DFT results

- zinc-blende CdS (space group F-43m), C substituting for S, 1 in 16: DFT-r2SCAN net spin moment of the cell 1.998 μB
- AlVO4 (space group No. 12), Ge_V, 1 of 6 replaced: WC net spin moment of the cell 1 μB, largest spin moment on one atom 0.634 μB
- wolframite InNbO4, La_Nb, 1 of 4 replaced: r2SCAN+D3(BJ)-ATM net spin moment of the cell 2 μB, largest spin moment on one atom 0.394 μB
- antifluorite Mg2Ge, Ru_Mg, 1 of 32 replaced: r2SCAN+D3(BJ) (remark: doubtful) net spin moment of the cell 2 μB, largest spin moment on one atom 1.457 μB
- scheelite-type CaWO4, Y_Ca, doped with 12.5% yttrium: SCAN+rVV10 net spin moment of the cell 1 μB, largest spin moment on one atom 0.327 μB
- SnB2TiO6 (space group No. 148), vanadium substituting for Ti, 1 of 4 replaced: DFT-r2SCAN net spin moment of the cell 1 μB, largest spin moment on one atom 0.983 μB
- BaH2Ni3V2O10 (space group No. 166), Sb_Ni, 1 of 6 replaced: DFT-PBEsol (remark: not the ground state; doubtful: the moment doesn't fit the electron count, so bands are partly filled on this k-mesh) net spin moment of the cell 7.313 μB, largest spin moment on one atom 1.381 μB
- Sr4HfCoO8 (space group No. 65), v_Sr^0 (site 1 of 2), simulation box of 28 atoms: DFT-r2SCAN net spin moment of the cell 4 μB, largest spin moment on one atom 1.374 μB
- Cs3Li3Fe3AsS5 (space group No. 1), intermediate pair: PBEsol0 net spin moment of the cell 26 μB, largest spin moment on one atom 3.635 μB
- zinc blende ZnS, Au_Zn, doped with 3.7% gold: TM net spin moment of the cell 0.998 μB, largest spin moment on one atom 0.232 μB
- Sr4IrO6 (space group R-3c), P substituting for O, 1 in 24: DFT-r2SCAN net spin moment of the cell 3 μB, largest spin moment on one atom 0.512 μB
- uranyl metaborate (UB2O6), B-site Zn in a sheet, 1/6 substitution: DFT-PBEsol net spin moment of the cell 1 μB, largest spin moment on one atom 0.204 μB